Computed values

HSE06@PBE predicts that Ga8SnGeO16 (P-1) (-3% biaxial strain in the (010) plane) has a calculated smallest direct gap of 4.241 eV.